First-principles data

According to PBEsol, Co-site Ru (site 2 of 3) in YbCo$_3$ (space group R$\bar{3}$m) (11.1% Ru) has a spin polarisation near the Fermi level of -50.87 % and a largest spin moment on one atom of 1.645 μB.
At the MS-B86bl level, Mo substituting for V in Ca2VIr3 (space group P63/mmc) (1 in 6) (remark: doubtful: it includes the strain energy of another functional's geometry) shows a substitution energy of 0.48 eV.
According to PBEsol, the (110) surface of CoGaGe (space group F-43m) (7.9 Å film) has a density of states within about 0.2 eV of the Fermi level of 0.718 states/eV per atom.
At the PBEsol level, V substituting for Sn in SrAg2SnS3Se (space group P1) (1 in 4) shows a calculated gap between filled and empty levels of 0.000 eV.
According to LDA, Cl-site Se (3-fold site) in K$_4$W$_2$OCl$_{10}$ (space group Fmmm) (1 in 20) has a density of states within about 0.4 eV of the Fermi level of 0.550 states/eV per atom.
At the r2SCANh level, La substituting for Ta in wolframite InTaO4 (space group P2/c) (1 in 4) shows a calculated widest gap near the Fermi level of 3.843 eV, a net spin moment of the cell of 2 μB and a largest spin moment on one atom of 0.415 μB.
At the rVV10 level, Mn$_2$CoS$_5$O (space group Cm) shows a volume of 17.1 Å³ per atom.
At the PBEsol level, V$_2$AgO$_6$(100) (space group P$\bar{1}$) (10.4 Å film) shows a surface energy of 0.38 J/m².
At the r2SCAN+SOC level, Au substituting for Ag in La2AgCu3Al4 (space group P-4m2) (1 in 4) shows a density of states within about 0.4 eV of the Fermi level of 0.587 states/eV per atom.
At the PBEsol level, La$_4$NP$_2$Sb (space group Cmcm) shows a density of 5.671 g/cm³, a mean distance to the nearest neighbour of 2.679 Å, a lattice constant a of 4.212 Å, a lattice constant b of 14.38 Å, a lattice constant c of 14.57 Å and a mean distance from Sb to its 6 nearest neighbours of 3.382 Å.
At the PET-MAD-S 1.6 (machine-learned potential) level, SrPdGa$_2$(11$\bar{2}$0) (space group R$\bar{3}$m) (6.5 Å film) shows a surface energy of 0.98 J/m².
According to r²SCAN, the neutral Y self-interstitial in YMo$_2$Si$_2$C (space group P4/mmm) (48-atom cell) has a density of states within about 0.4 eV of the Fermi level of 0.501 states/eV per atom.